Crystal	Space group	Case	Method	Remark	Step in an electron's potential energy across the fault (going towards the cation face) [eV]
BeO	P63mc	extrinsic stacking fault on (0001)	HSE06 on r2SCAN geometries	-	-0.398
AsIn	F-43m	coherent twin boundary on (111), rotational twin, 2% biaxial compressive strain in-plane	PBEsol on r2SCAN geometries	-	0.003
BN	F-43m	coherent twin boundary on (111), rotation twin, 3% compression along the plane normal, enthalpy at that constant normal stress	PBEsol on r2SCAN geometries	-	0.043
InP	F-43m	intrinsic stacking fault on (111), 2% biaxial tensile strain in the plane	LDA on r2SCAN geometries	-	0.033
CdTe	F-43m	coherent twin boundary on (111), twin of rotation type, equibiaxial in-plane tensile strain of 2%	HSE06 on r2SCAN geometries	-	0.017
AlAs	F-43m	intrinsic stacking fault on (111), ε$_⊥$ = −3% (tension positive), energies as enthalpies at the resulting constant normal stress	HSE06 on r2SCAN geometries	-	0.072
AlN	P63mc	I1 stacking fault on (0001)	PBEsol on r2SCAN geometries	-	-0.277
GaN	P63mc	I3 (T2) stacking fault on (0001)	PBEsol on r2SCAN geometries	-	-0.174
AsB	F-43m	coherent twin boundary on (111), rotation twin, 3% compression along the plane normal, enthalpy at that constant normal stress	LDA on r2SCAN geometries	-	-0.041
SZn	P6$_3$mc	extrinsic stacking fault on (0001)	PBEsol on r2SCAN geometries	-	-0.024
CSi	P6$_3$mc	I2 stacking fault on (0001)	HSE06 on r2SCAN geometries	-	-0.255
BeSe	F-43m	twin lamella three spacings thick on (111), two-interface total	LDA on r2SCAN geometries	-	-0.022
InN	P6$_3$mc	extrinsic stacking fault on (0001)	HSE06 on r2SCAN geometries	-	-0.342
GaP	P6$_3$mc	inclusion of four cubically stacked layers on (0001), two-interface total	LDA on r2SCAN geometries	-	0.030
InSb	F-43m	extrinsic stacking fault on (111)	HSE06 on r2SCAN geometries	the cell has little or no gap	0.002
AsGa	P6$_3$mc	extrinsic stacking fault on (0001)	LDA on r2SCAN geometries	-	0.008